{"compound": "KCdCrF₆", "space_group": "P-31c, #163", "method": "r²SCAN+U", "magnetisation [T]": 0.24}
{"compound": "ScZrSe2", "space_group": "Imm2", "method": "r2SCAN", "magnetisation [T]": 0.11, "spin polarisation at Fermi level [%]": 13}
{"compound": "V₅Sb(PO₄)₆", "space_group": "P1, #1", "method": "r²SCAN+U", "magnetisation [T]": 0.054}
{"compound": "CaSc₂Mg", "space_group": "P4mm, #99", "method": "r2SCAN", "magnetisation [T]": 0.13, "spin polarisation at Fermi level [%]": -19}